First-principles data

With r2SCAN+D3(BJ), we obtain for the (001) aluminum surface (10.0 Å film) a density of states within about 0.2 eV of the Fermi energy of 0.437 states/eV per atom.